Computed values

Calculations on NbVRu2 (P4/mmm) with HSE12s yield a calculated E_gap of 0.00 eV. Calculations on Cu2Au2Ag (C2/c) with PBEsol yield a D(E) averaged from about 0.2 eV below to about 0.2 eV above EF of 0.272 states/eV per atom. Calculations on CsRbSn2O3 (R-3m) (-1.6% equibiaxial strain in (10-10)) with r²SCAN+D3(BJ) yield an elastic strain energy of 2.503 meV atom⁻¹ and a mean in-plane normal stress in the tension-positive convention of -1.057 GPa. Calculations on AgPbSb (F-43m) with PET-OMAD-S (machine-learned potential) yield a vL (polycrystal) of 2.619 km s⁻¹, a polycrystalline transverse sound velocity of 0.696 km s⁻¹ and a θD from the mean sound velocity of 79.14 K. Calculations on PtV2Si2 (P4/mbm) with HSE06 yield a calculated E_gap of 0.00 eV. With PBEsol, we obtain for InCuHfSe3 (Cmcm) a lattice constant a of 3.753 Å, a cell length b of 14.13 Å, a unit-cell parameter c of 9.916 Å, a volumetric mass density of 7.498 g/cm³ and an average nearest-neighbor distance of 2.576 Å. Calculations on Rh6AsP3 (Fmm2) with PBEsol yield a formation enthalpy of -0.67 eV atom⁻¹. With HISS+SOC, we obtain for HgZn3Te4 (Amm2) a calculated E_gap of 1.50 eV. Calculations on ZnPb2Se3 (P-3m1) with HSE06 yield a calculated minimum vertical band gap of 0.698 eV, a stiffness matrix element C11 of 66.11 GPa, a stiffness matrix element C12 of 62.11 GPa, a stiffness matrix element C13 of 44.05 GPa, a stiffness matrix element C33 of 91.84 GPa and a stiffness matrix element C44 of 20.00 GPa. With r²SCAN0, we obtain for Si4C3Ge (I-42m) a calculated E_gap of 1.61 eV. Calculations on MgGe2HgTe4 (P2/m) with r²SCAN yield a formation enthalpy of -0.23 eV atom⁻¹. With HSE06, we obtain for ZrSi2-type hafnium disilicide (pressurized to 4 GPa) a frequency of the lowest Γ-point optical mode (negative values denote imaginary frequencies) of 118.5 cm^-1.